Calculated properties

Calculations on Sc substituting for Zr in Ba2ZrSnO6 (space group P4/mmm) (1 in 4) with PBE (remark: doubtful) yield a net spin moment of the cell of 0.433 μB and a largest spin moment on one atom of 0.027 μB.
With r2SCAN, we obtain for orthorhombic TiPtSi (space group Pnma) a volume of 14.7 Å³/atom.
With PBE, we obtain for the (100) surface of MnP-type PdGe (space group Pnma) (11.7 Å film) a work function of 4.61 eV.
With CHGNet 0.3.0 (machine-learned potential), we obtain for the (10-10) face of trigonal Al2GaB3N3P3 (space group P31m) (9.6 Å film) a surface energy of 0.52 J/m2.
With HSE06@PBE, we obtain for the point defect O(F) (next to 3 Ca, 6 F and 1 Pb) in orthorhombic Ca3PbF8 (space group Cmmm) (1 in 16) a calculated widest gap near the Fermi level of 3.860 eV, a calculated gap between filled and empty levels of 2.014 eV, a net spin moment of the cell of 1 μB and a largest spin moment on one atom of 0.301 μB.
Calculations on the (10-10) face of trigonal ScInGa2O6 (space group P-3m1) (11.5 Å film) with PBEsol yield a surface energy of 1.03 J/m2.
With WC, we obtain for the point defect Pb(Al) in rhombohedral ZnAl (space group R-3m) (1 in 16) a density of states within about 0.4 eV of the Fermi level of 0.318 states/eV per atom.
Calculations on Ni2HgPb (space group P-6m2) with PET-OMat-S (machine-learned potential) yield a volume of 18.4 Å³/atom.
With PBE, we obtain for the point defect Cl(S) in a sheet of TiSSe (1 in 12) (remark: doubtful: it includes the strain energy of another functional's geometry) a substitution energy of -0.51 eV.
With PBEsol, we obtain for the point defect V(P)^0 in orthorhombic BP (space group Imm2) (under -1.2% of biaxial strain in the (110) plane, 32-atom cell) (remark: doubtful: the moment doesn't fit the electron count, so bands are partly filled on this k-mesh) a calculated widest gap near the Fermi level of 0.990 eV and a calculated gap between filled and empty levels of 0.000 eV. In experiments on undoped BP (zinc blende, F-43m), the band gap is 2.0 eV.
Calculations on the point defect V(As)^0 in trigonal Ga2NAs (space group P3m1) (36-atom cell) with PBE yield a mean outward shift of the defect site's first shell of neighbours of -0.389 Å and a largest shift of a host atom of 0.441 Å.
Calculations on monoclinic NbMoAs2 (space group P2_1/m) with PBE yield a lattice constant a of 6.124 Å, a lattice constant b of 3.456 Å, a lattice constant c of 6.529 Å, a density of 8.140 g/cm³, a mean distance to the nearest neighbour of 2.555 Å and a β of the conventional cell of 90.67 °.
With r2SCAN, we obtain for MnP-type NiGe a formation energy of -0.26 eV/atom.
Calculations on the point defect Ta(Si)^0 (site 1 of 3) in trigonal TaSi3C4 (space group P3m1) (32-atom cell, from the pure elements) with PBE yield a formation energy of 2.00 eV.
With PBEsol, we obtain for the point defect H(i)^0 in cubic Yb (space group Fm-3m) (27-atom cell, from the pure elements) a formation energy of -0.77 eV.
With PBEsol, we obtain for vanadium at the Ti position in trigonal Hf2TiC3 (space group P-3m1) (1 in 4) a substitution energy of 1.04 eV.